{"formula": "Sr2HfRuO6", "sg": "I4/m", "xc": "PBE", "lattice constant a [Å]": 5.685, "cell length c [Å]": 8.147, "calculated density [g cm⁻³]": 6.946, "average distance from each atom to its closest neighbor [Å]": 2.136, "minimum nearest-neighbour distance [Å]": 1.999}
{"formula": "Hf3Zr2N5", "sg": "C2/m", "case": "neutral Hf vacancy (site 2 of 2), 30-atom cell, from the pure elements", "xc": "r2SCAN", "remark": "doubtful", "E_form [eV]": 2.10}
{"formula": "Ni2CoSi6", "sg": "Immm", "xc": "r2SCAN+rVV10", "V/N [Å^3/atom]": 12.6}
{"formula": "SnMg2SiN4", "sg": "I-4", "xc": "PBE", "calculated widest DOS gap near the Fermi level EF [eV]": 2.280, "calculated energy separation between the highest filled and lowest empty states [eV]": 2.280}
{"formula": "MoWTa", "case": "thin (010)-oriented layer, about 14 Å thick, orientation given in the ordered crystal's axes, with rhenium in place of the outermost molybdenum", "xc": "PW91", "density of states within about 0.2 eV of the Fermi energy [states/eV per atom]": 0.594}
{"formula": "CuNiTi", "sg": "I4mm", "case": "Ni-site Pd, sublattice concentration 1/9", "xc": "LDA", "energy of substitution [eV]": -0.18}
{"formula": "Ti2ZrSe6", "case": "two-dimensional crystal", "xc": "RPBE", "remark": "doubtful: the cell and its end members may not have kept one structure", "mixing enthalpy ΔH_mix with respect to TiSe2 and ZrSe2 in the same 2D structure [meV/atom]": 14.87}
{"formula": "Ba2OS(11-20) slab", "sg": "R-3m", "case": "film thickness 4.1 Å", "xc": "HSEsol", "IP [eV]": 4.48}
{"formula": "ZrS3", "sg": "P21/m", "xc": "PBE+D3(BJ)", "average distance d_avg from Zr to the 8 nearest atoms [Å]": 2.625}
{"formula": "AgLiCl2(110) slab", "sg": "P4/mmm", "case": "film thickness 10.7 Å", "xc": "RPBE", "electron affinity [eV]": 3.32}
{"formula": "CuAu-ordered InCuSe2", "case": "neutral Cu self-interstitial, cell size N_atoms = 32", "xc": "r2SCAN", "maximum displacement of a host atom from its unrelaxed position [Å]": 0.200}
{"formula": "metacinnabar (HgS)", "case": "(110) surface, film thickness 12.5 Å", "xc": "PBEsol", "IP [eV]": 5.55, "experiment": "HgS (phase not stated): ionisation energy 5.9 eV (photoelectric threshold)"}
{"formula": "Sr3P4", "sg": "Fdd2", "case": "(010) surface, 4.3 Å film", "xc": "PBE0@PBE", "calculated energy band gap [eV]": 2.72}
{"formula": "ZnCl2", "sg": "Pna21", "case": "(100) surface, 9.6 Å film", "xc": "HSE06@PBE", "calculated minimum vertical band gap [eV]": 4.764}
{"formula": "CuNi5", "sg": "Cm", "xc": "PBE", "average distance d_avg from Ni to the 12 nearest atoms [Å]": 2.500}
{"formula": "PtTiSe2Te2", "sg": "P3m1", "case": "two-dimensional crystal, 1-layer", "xc": "PBE", "density of states within about 0.2 eV of the Fermi energy [states/eV per atom]": 0.378}
{"formula": "TiHfO4", "sg": "C2", "xc": "PBE", "calculated energy band gap [eV]": 2.57, "experiment": "TiHfO4 (orthorhombic, Pbcn): optical gap 3.42 eV (film, annealed, indirect allowed transition, XPS Hf:Ti 0.38:0.62, optical absorption)"}
{"formula": "SnGe2", "sg": "P3m1", "case": "neutral vacancy on the Ge sublattice (next to 1 Ge and 3 Sn), cell size N_atoms = 24", "xc": "PBE", "mean outward NN displacement Δr around the defect [Å]": -0.258, "maximum displacement of a host atom from its unrelaxed position [Å]": 0.289}
{"formula": "TiSiC2", "sg": "P3m1", "case": "neutral vacancy on the C sublattice (site 1 of 8), cell size N_atoms = 48", "xc": "LDA", "remark": "doubtful: the moment doesn't fit the electron count, so bands are partly filled on this k-mesh", "total magnetic moment per cell [Bohr magnetons]": 1.027, "largest atomic spin magnetic moment [Bohr magnetons]": 0.156}
{"formula": "NiFeLuB2C", "sg": "I-4m2", "xc": "PBE", "net spin moment [μB per atom]": 0.13}
{"formula": "GaTi2(10-10) slab", "sg": "P6_3/mmc", "case": "film thickness 11.6 Å", "xc": "LDA (VWN)", "remark": "doubtful: it includes the strain energy of another functional's geometry", "surface energy [J m⁻²]": 2.49}
{"formula": "ZnPt3SO5", "sg": "Pm", "xc": "SevenNet-0 (machine-learned potential)", "frequency of the highest optical mode at Γ in the computed cell [cm⁻¹]": 738.0, "Pt3ZnO6–Pt3ZnS6 mixing energy (Cmmm endmembers as reference) [meV/atom]": 97.95}
{"formula": "CsHF2", "case": "thin (100)-oriented layer, about 9 Å thick, orientation given in the ordered crystal's axes, with bromine in place of the outermost fluorine", "xc": "PBEsol", "vertical height h between the lowest and highest atoms [Å]": 9.106, "nearest-neighbor distance between a substituted site and the rest of the film [Å]": 1.803}
{"formula": "GaTe", "sg": "R3m", "case": "two-dimensional crystal, 2L", "xc": "r2SCAN+D3(BJ)", "IP [eV]": 5.13, "experiment": "GaTe (C2/m): ionisation energy 4.95 eV"}
{"formula": "In4Ag2LiNaS8", "sg": "C2", "xc": "PBEsol", "calculated energy band gap [eV]": 1.10}
{"formula": "Cd3SSeTe", "sg": "Imm2", "xc": "PBE+D3", "calculated minimum vertical band gap [eV]": 0.587}
{"formula": "NbTaSc2O8", "sg": "P2", "xc": "SevenNet-0 (machine-learned potential)", "Voigt–Reuss–Hill shear modulus [GPa]": 60.69, "VRH-averaged elastic modulus E [GPa]": 162.2, "frequency of the highest optical mode at Γ in the computed cell [cm⁻¹]": 781.6, "Hill-averaged Poisson ratio": 0.336, "polycrystalline longitudinal sound velocity [km/s]": 6.596, "transverse acoustic velocity vT in polycrystalline form [km/s]": 3.277}
{"formula": "CoFe3(010) slab", "sg": "Cmmm", "case": "film thickness 8.1 Å", "xc": "PBEsol", "density of states within about 0.2 eV of the Fermi energy [states/eV per atom]": 0.902, "spin polarization ratio near the Fermi energy [%]": -48.53, "largest atomic spin magnetic moment [Bohr magnetons]": 2.753}
{"formula": "Zn3HgCdS5", "sg": "R3m", "xc": "PET-OMat-S (machine-learned potential)", "formation energy per atom [eV/atom]": -0.61}
{"formula": "anatase-type SnO2(100) slab", "sg": "I4_1/amd", "case": "film thickness 6.0 Å", "xc": "HSE06@PBE", "calculated minimum vertical band gap [eV]": 3.043, "experiment": "SnO2 (P42/mnm): band gap 3.5 eV (n-type electrode)"}
{"formula": "cubic GaAs(110) slab", "case": "film thickness 16.3 Å", "xc": "PBEsol", "electron affinity [eV]": 4.09, "experiment": "electron affinity 4.07 eV (single crystal, (110) face, photoelectric threshold minus gap)"}
{"formula": "CuCdSeSO8", "sg": "Cm", "xc": "MACE-MPA-0 (machine-learned potential)", "V/N [Å^3/atom]": 13.5}